First-principles data

RPBE on rescaled r2SCAN geometries run on Al [Fm3̄m, No. 225], cleavage along a (111) plane doped with Ag at Al sites, silver sheet concentration 3.63/nm², equivalent to 1 in every 4 primitive planar cells, neutral supercell, split at an interlayer distance of 2.30 Å (remark: not checked against measurements) finished: change in the rigid work of separation per Ag atom (from the pure crystal's) = -0.32 eV, peak traction (in rigid separation, estimated at r2SCAN's peak opening) = 9.76 GPa, relative change in the peak traction (from the pure crystal's, estimated at r2SCAN's peak opening) = -9.7 %